Computed values

Within MS1, Cu replacing Ag (next to 2 Ag and 10 Au) in orthorhombic Au13Ag3 [Amm2, no. 38] (on 1 of 6 sublattice sites) (remark: doubtful) is found to have a density of states N(E) averaged over approximately EF ± 0.4 eV of 0.277 states/eV per atom.

Within DFT-LDA, Eu replacing Gd in fergusonite GdNbO4 (on 1 of 4 sublattice sites) (remark: doubtful) is found to have a total spin moment per cell of 1 μB and a maximum site-projected spin moment of 6.907 μB.

monoclinic Ag2SiSe3 [P2_1/c, no. 14] was studied in DFT (PBEsol), where its heat of formation equals -0.23 eV per atom.

A neutral native Ge interstitial in monoclinic ordered Ge0.125Si0.875 [P2/c, no. 13] (Si-rich limit, 32-atom supercell) was studied in HSE06 hybrid DFT (remark: doubtful: it includes the strain energy of another functional's geometry), where its energy of formation equals 3.97 eV.

S substituting for Te (site 4 of 5) in Pb5Cd2Se2Te5 [Cm] (1 in 15) was studied in HSE06 hybrid DFT, where its calculated largest Eg near the Fermi energy equals 0.899 eV and its calculated energy separation between the highest filled and lowest empty states equals 0.899 eV.

In substituting for Zn in EuZn2Sb2 [P-3m1] (under -2% of biaxial strain in the (0001) plane (on the ordered crystal's own axes), 1 in 12) was studied in r2SCAN meta-GGA, where its density of states N(E) averaged over approximately EF ± 0.4 eV equals 0.377 states/eV per atom, its spin polarisation near the Fermi level equals 72.49 %, its total spin moment per cell equals 42.51 μB and its maximum site-projected spin moment equals 6.910 μB.

rhombohedral La2Y6Ge3Se5 [R-3m, no. 166] was studied in DFT (PBEsol), where its calculated energy band gap equals 0.00 eV.

A (110)-oriented film of Sr5MgIn4 (~9 Å thick) was studied in HSE06 hybrid DFT, where its calculated energy band gap equals 0.00 eV.

rhombohedral Ga2Al5Sb7 [R3m, no. 160] was studied in r2SCAN meta-GGA, where its cell length a equals 4.360 Å and its c lattice constant equals 74.72 Å.

the tetragonal AuSn5P4 (100) surface [I4/mmm, no. 139] (film 7.8 angstroms in thickness) was studied in HSEsol, where its workfunction equals 4.75 eV.

Within r2SCAN meta-GGA, Br substituting for Se (site 1 of 2) in Li2BaSiSSe3 [Cm] (1 in 12) is found to have a calculated largest Eg near the Fermi energy of 1.544 eV and a calculated energy separation between the highest filled and lowest empty states of 0.818 eV.

Hg substituting for Cd (site 3 of 3) in MgCd3Zn4O8 [Pm] (1 in 6) was studied in DFT-LDA (remark: doubtful: it includes the strain energy of another functional's geometry), where its energy of substitution equals 1.52 eV.